monoclinic Hf2Fe7 (C2/m), +1.12% [100]/[010] shear strain by DFT-r2SCAN → net magnetic moment 1.73 μB per atom
tetragonal Ti4RuFe3 (I4/mmm), -1.5% equibiaxial strain in (001) by DFT-r2SCAN → density of states within about 0.4 eV of the Fermi level 0.318 states/eV per atom, energy relative to the unstrained cell 9.618 meV/atom, mean in-plane stress, positive in tension -7.273 GPa
monoclinic TiMn2Te6 (C2/m), +4.5% [010]/[001] shear strain by rev-vdW-DF2 → density of states within about 0.2 eV of the Fermi level 0.572 states/eV per atom, spin polarisation near the Fermi level -46.52 %, largest spin moment on one atom 2.662 μB, energy relative to the unstrained cell 2.905 meV/atom, shear stress 0.796 GPa
SiN2 (Pa-3), -2.4% biaxial strain in the (001) plane by DD-PBE0 → calculated smallest direct gap 7.547 eV
rhombohedral YIn3Ge4O14 (R-3m) by DFT-r2SCAN → hole mass (harmonic mean over directions) 1.504 m_e
rhombohedral AuAlSe2 (R-3m) by DFT-r2SCAN → volume 22.9 Å³ per atom
AgHg2AlS4 (I-42m) by PET-OMat-S (machine-learned potential) (remark: without LO-TO splitting) → highest zone-center phonon frequency 401 cm⁻¹
YGeNO2 (I212121) by DFT-HSE06 → calculated band gap 2.21 eV